Computed values

Formula & Space group & System & Functional & Remark & Result \\
\hline
Al3B4P5As2 & Imm2 & +1.5% biaxial strain in the (010) plane, other dimensions held & PET-OMAD-S+D3(BJ) (machine-learned potential) & - & energy relative to the unstrained cell 6.200 meV/atom; mean in-plane stress, positive in tension 4.223 GPa \\
SnHfO4 & Pmn21 & +3% strain along the [001] axis, no transverse cell relaxation & PBEsol & - & energy relative to the unstrained cell 8.250 meV/atom; uniaxial stress, positive in tension 7.214 GPa \\
Mg2ZrTiO6 & R3 & +2% biaxial strain in the (11-20) plane & rigid-ion Morse (force field) & - & energy relative to the unstrained cell 9.041 meV/atom; mean in-plane stress, positive in tension 6.393 GPa \\
Mo2WS2Te4 & P3m1 & +2% strain along the [11-20] axis, no transverse cell relaxation & PET-OMAD-S+D3(BJ) (machine-learned potential) & - & energy relative to the unstrained cell 4.453 meV/atom; uniaxial stress, positive in tension 3.268 GPa \\
HfGa2MgO6 & R3 & under uniaxial strain of +3% in the [0001] direction & r²SCAN & - & energy relative to the unstrained cell 6.971 meV/atom; uniaxial stress, positive in tension 7.188 GPa \\
GaInMo2O8 & Imm2 & +3% [001]/[010] shear strain & MACE-MPA-0 (machine-learned potential) & - & energy relative to the unstrained cell 2.777 meV/atom; shear stress 2.494 GPa \\
hafnium tetrachloride & P2/c & (001) biaxial strain, ε = +2% & rev-vdW-DF2 & - & energy relative to the unstrained cell 0.886 meV/atom; mean in-plane stress, positive in tension 0.377 GPa \\
GaZnAgS3 & Cm & (001) biaxial strain, ε_∥ = +2%, ε_⊥ = 0 & PET-OMAD-S (machine-learned potential) & - & energy relative to the unstrained cell 7.467 meV/atom; mean in-plane stress, positive in tension 2.809 GPa \\
CdZnSnO4 & Pmma & -3% uniaxial strain along [001] & PBEsol & - & energy relative to the unstrained cell 4.247 meV/atom; uniaxial stress, positive in tension -3.375 GPa \\
SiC2N4 & Pn-3m & +3% biaxial strain in the (001) plane & PBEsol+D3(BJ) & - & energy relative to the unstrained cell -1.172 meV/atom; mean in-plane stress, positive in tension -0.385 GPa \\
Sc2GaN3 & Cmcm & (100) biaxial strain, ε = -1.5% & PBEsol & - & energy relative to the unstrained cell 4.605 meV/atom; mean in-plane stress, positive in tension -3.802 GPa \\
ZnCa2NSb & P21/m & (100) biaxial strain, ε = +0.5% & PBEsol & - & energy relative to the unstrained cell 0.315 meV/atom; mean in-plane stress, positive in tension 0.532 GPa \\
Ga4Zn3Sr2Si & P-4m2 & (001) biaxial strain, ε = -0.8% & PET-MAD-S 1.6 (machine-learned potential) & - & energy relative to the unstrained cell 0.670 meV/atom; mean in-plane stress, positive in tension -0.683 GPa \\
Ni6CrW & Pmm2 & under uniaxial strain of +2% in the [010] direction & SevenNet-0 (machine-learned potential) & - & energy relative to the unstrained cell 2.999 meV/atom; uniaxial stress, positive in tension 4.053 GPa \\
Sr2Pd3CuBi4 & P-4m2 & -1.6% uniaxial strain along [100] & MACE-MPA-0 (machine-learned potential) & - & energy relative to the unstrained cell 0.924 meV/atom; uniaxial stress, positive in tension -0.705 GPa \\
Ba3Au2Zn2P4 & P-3m1 & -2% biaxial strain in the (0001) plane & PBEsol & doubtful & energy relative to the unstrained cell 7.560 meV/atom \\
GaAu2Mg & Fm-3m & (001) biaxial strain, ε = +2.4% & PET-MAD-S 1.6 (machine-learned potential) & - & energy relative to the unstrained cell -0.597 meV/atom; mean in-plane stress, positive in tension -0.169 GPa \\
ordered ScTe0.5S0.5 & R3m & (10-10) biaxial strain, ε_∥ = +2%, ε_⊥ = 0 & r²SCAN & - & energy relative to the unstrained cell 10.48 meV/atom; mean in-plane stress, positive in tension 3.886 GPa \\
Al2Co2Ti & R3m & -3% strain along the [0001] axis, no transverse cell relaxation & EAM (force field) & doubtful: it relaxed to a cell whose proportions differ from the given one's by over 8% & energy relative to the unstrained cell 7.891 meV/atom; uniaxial stress, positive in tension -5.960 GPa \\
CaSb & P63/mmc & (0001) biaxial strain, ε = +1.5% & SG4 & doubtful: the k-mesh, or the interpolation on it, may be too coarse & energy relative to the unstrained cell 3.890 meV/atom; mean in-plane stress, positive in tension 1.338 GPa \\
ZrS2 & P63mc & -1% biaxial strain in the (0001) plane & MACE-MPA-0+D3(BJ) (machine-learned potential) & - & energy relative to the unstrained cell 2.479 meV/atom; mean in-plane stress, positive in tension -1.811 GPa \\
CdPb3Te4 & R-3m & (0001) biaxial strain, ε = +1.2% & GFN1-xTB (tight binding) & - & energy relative to the unstrained cell 1.578 meV/atom; mean in-plane stress, positive in tension 0.723 GPa \\
zirconium silicon telluride & - & nanosheet, uniaxially strained by +3% along a shortest lattice vector, transverse dimensions unchanged & CHGNet 0.3.0 (machine-learned potential) & - & energy relative to the unstrained cell 7.638 meV/atom; uniaxial stress, positive in tension 3.324 N/m \\
Sn3Sb2Se6 & P-31m & +0.75% [11-20]/[0001] shear strain & PET-MAD-S 1.6 (machine-learned potential) & - & energy relative to the unstrained cell 0.158 meV/atom; shear stress 0.213 GPa \\